Simulation summary

Calculations on substitutional Zr on the Al site at the Σ3 (111)[1-10] symmetric tilt grain boundary of CsCl-type RhAl (solute at the Al site with the most free volume, 1 atom per 0.61 nm²) with r²SCAN (remark: not checked against measurements) yield an E<sub>seg</sub> relative to a substitutional site in bulk RhAl (negative if bound) of 0.13 eV.